{"compound": "Cd4SnSiO8", "space_group": "F-43m, #216", "method": "DFT-PBEsol", "incompressibility [GPa]": 149}
{"compound": "1:2 ordered perovskite barium magnesium niobate", "system": "substitutional Ti on the Nb site (Ti_Nb), 16.7% Ti-doped", "method": "DFT-PBEsol", "computed widest band gap in the vicinity of the Fermi level [eV]": 2.844, "computed energy gap between occupied and unoccupied states [eV]": 0.000}
{"compound": "layered hexagonal AlN", "space_group": "P63/mmc", "system": "(10-10) surface, 14.3 Å film", "method": "HSE06@PBE", "CBM depth below vacuum [eV]": 2.55, "experimental value": "AlN (phase not stated): electron affinity = 1.9 eV (clean surface, approximate)"}
{"compound": "Ta2NbN3", "space_group": "P-6, #174", "system": "substitutional Ti on the Nb site (Ti_Nb), 16.7% Ti-doped", "method": "DFT-PBEsol", "cell length a [Å]": 5.178, "c-axis length [Å]": 2.889, "average distance from the dopant site to its 6 nearest neighbors [Å]": 2.144, "relative variation of the volume per atom [%]": -0.596}
{"compound": "LiAg3", "space_group": "Pm-3m", "method": "DFT-PBEsol", "density of states within about 0.4 eV of the Fermi energy [states/eV per atom]": 0.290}
{"compound": "Al4PAs3", "space_group": "R3m, #160", "system": "substitutional Sn on the Al site (Sn_Al) (site 1 of 4), +3% equibiaxial strain in (0001) ∥ cubic {111}, replacing 1 in every 16", "method": "DFT-PBEsol", "remark": "doubtful: the moment doesn't fit the electron count, so bands are partly filled on this k-mesh", "net spin magnetization integrated over the cell [μB]": 0.555, "maximum spin magnetic moment on a single atom [μB]": 0.092}
{"compound": "L12 NiPt3", "space_group": "Pm-3m, #221", "method": "MEAM (force field)", "Hill shear modulus [GPa]": 75.49, "E_VRH [GPa]": 206.7, "mixing energy relative to Pt and Ni in the Fm-3m structure [meV atom⁻¹]": -112.7}
{"compound": "gallium(II) selenide", "space_group": "P63/mmc, #194", "method": "PW91", "formation energy from the elements [eV atom⁻¹]": -0.38, "experimental value": "GaSe (phase not stated): formation enthalpy = -145 kJ/mol, or -0.7514 eV/atom (single crystal, 298.15 K, combustion and synthesis calorimetry)"}
{"compound": "tin", "space_group": "P63/mmc, #194", "system": "neutral single vacancy (V_Sn) (site 1 of 2), 32-atom supercell, referenced to the pure elements", "method": "DFT-PBEsol", "formation energy E_f [eV]": 1.80}
{"compound": "Cu2ZnSnSe4", "space_group": "I-42m", "system": "neutral Cu vacancy, 32-atom cell", "method": "DFT-PBE", "average outward displacement of the defect's nearest neighbors [Å]": -0.084, "greatest distance moved by any host atom [Å]": 0.122}
{"compound": "MgSn2O5", "space_group": "Cmcm, #63", "method": "SevenNet-l3i5 (machine-learned potential)", "atomic volume [Å^3/atom]": 13.5}
{"compound": "LaAgO2", "space_group": "R-3m, #166", "system": "(11-20) slab, 3.8 Å thin film", "method": "HSE06@PBE", "computed lowest direct bandgap [eV]": 4.187}
{"compound": "ε-Cu3Sn", "space_group": "Pmmn, #59", "system": "(100) slab, 8.5 Å thin film", "method": "DFT-PBEsol", "electron work function [eV]": 4.66}
{"compound": "Zr2Ti2CN3", "space_group": "R-3m", "system": "F substituting for N (next to 3 Ti and 3 Zr), 1 in 12", "method": "SevenNet-0 (machine-learned potential)", "ΔE_sub [eV]": -0.42}
{"compound": "GaNbS2Se2", "space_group": "Pm", "method": "PBE+D3(BJ)", "atomic volume [Å^3/atom]": 21.5}
{"compound": "GaAlAsP", "space_group": "Pm, #6", "method": "DFT-PBE", "computed VBM–CBM gap [eV]": 1.24}
{"compound": "Sc2InAlN4", "space_group": "C2/m, #12", "method": "DFT-PBE", "polycrystalline transverse sound velocity [km s⁻¹]": 4.683, "Debye temperature derived from elastic moduli [K]": 692.1}
{"compound": "NbO", "space_group": "Pm-3m", "system": "(110) surface, 10.9 Å film", "method": "DFT-PBEsol", "density of states within about 0.2 eV of the Fermi energy [states/eV per atom]": 0.571}
{"compound": "MoGeSi", "space_group": "I4mm, #107", "system": "(110) slab, 6.9 Å thin film", "method": "BLYP", "density of states within about 0.2 eV of the Fermi energy [states/eV per atom]": 0.704}
{"compound": "HgTe", "system": "(110) film, about 7 Å thick", "method": "DFT (LDA)", "CBM depth below vacuum [eV]": 4.44}
{"compound": "KI", "system": "(001) film, about 11 Å thick, with Na for the outermost K", "method": "HSE06@PBE", "computed VBM–CBM gap [eV]": 4.24}
{"compound": "tantalum(V) oxide", "space_group": "Pmmn, #59", "system": "(010) slab, 13.0 Å thin film", "method": "vdW-DF-C09", "CBM depth below vacuum [eV]": 4.60, "experimental value": "Ta2O5 (phase not stated): electron affinity = 3.3 eV"}
{"compound": "cesium iodide", "space_group": "Fm-3m, #225", "system": "(001) slab, 11.4 Å thin film", "method": "DFT-PBEsol", "ionization potential [eV]": 5.47, "experimental value": "CsI (Pm-3m): ionisation energy = 6.45 eV (photoelectric threshold)"}
{"compound": "TiAl2", "system": "(001) slab, ~12 Å thick, outermost Al replaced by Ge", "method": "DFT-PBEsol", "average nearest-neighbour interatomic distance [Å]": 2.721, "out-of-plane distance between the outermost atoms [Å]": 10.26, "substituent–host nearest-neighbor distance in the film [Å]": 2.794}